CsBiF4 in R-3m, under 6 GPa pressure; mBJ; harmonic mean of the directional hole effective masses: 1.984 m0